Computed values

* Y2RhGa3 [Cm], (100) surface, ending in Y over Ga: r²SCAN workfunction 3.18 eV
* Be4Te3Se [P-4m2], Se on Te's site, site 2f at 0.5 0.5 0.26, in the growth that favours it most: r2SCAN with HSE06 band edges formation energy with the Fermi level at midgap 0.11 eV
* KNaSmTaO5 [P4/nmm, #129], F(O) defect, 8j position, fractional coordinates 0.02, 0.02, 0.67, at the defect's most favourable allowed chemical potentials: r2SCAN with HSE06 band edges (remark: further charges may be stable) formation energy with the Fermi level at midgap -0.58 eV
* Y3CuO6 [P-1], O vacancy, site 2i at 0.48 0.74 0.98, in equilibrium with the phases into which the crystal would decompose: r2SCAN with HSE06 band edges (remark: further charges may be stable) formation energy with the Fermi level at midgap 1.21 eV
* yttrium gallium garnet (YGG), Mg(Y) defect, in the growth environment that most promotes this defect: r2SCAN with HSE06 band edges (remark: further charges may be stable) formation energy with the Fermi level at midgap 1.31 eV
* La3AlO6 [Cmc2_1, #36], Fe(Al) defect: r2SCAN with HSE06 band edges 0–0 transition energy for hole capture starting from charge state -1 3.93 eV, relaxation energy for hole capture in charge state -1 1.23 eV, mean energy of the phonons coupled to hole capture by a centre of charge -1 54 meV, Huang–Rhys factor S (lower bound, hole capture, q = -1) 22.8, classical barrier height Eb for nonradiative h⁺ capture at q = -1 1.49 eV, emission peak energy for radiative hole capture in charge state -1 2.70 eV
* AgCuZnSiTe4 [I-4, #82], Cu(Zn) defect, in the growth environment that most promotes this defect: r2SCAN+rVV10 with HSE06 band edges formation energy at the VBM for charge state 0 0.31 eV, formation energy at the VBM for charge state -1 0.35 eV
* rutile stannic oxide [P4_2/mnm, #136], N(O)-Nb(Sn) pair: HSE charge-state transition level (+/0) referenced to the VBM 1.39 eV, charge-state transition level (+/0) under the CBM 1.45 eV
* chromium(III) carbodiimide(10-11) surface [R-3c, #167], outermost layer N, subsurface CN: r²SCAN local moment on the chromium atoms nearest the surface 2.37 μ_B
* neodymium monobismuthide(110) surface [Fm-3m, #225], outermost layer NdBi, subsurface NdBi: r2SCAN+rVV10 direction-averaged surface stress (tensile positive) 1.0 N/m
* Ga4SnSb2Se [I-42m, #121], N(Sn) defect: r2SCAN+rVV10 with HSE06 band edges number of unpaired electrons (q = +1) 0.00, number of unpaired electrons (q = 0) 1
* Ca3AlP3 [Pnma, #62], Co(Al) defect: r2SCAN with HSE06 band edges 0–0 transition energy for electron capture starting from charge state 0 0.98 eV, relaxation energy for electron capture in charge state 0 0.30 eV, average vibrational quantum for electron capture by a centre of charge 0 32 meV, Huang–Rhys factor (lower bound) for electron capture in the 0 charge state 9.3, classical NMP barrier (e⁻ capture, initial charge state 0) 0.40 eV, free-to-bound emission peak (radiative electron capture, initial q = 0) 0.69 eV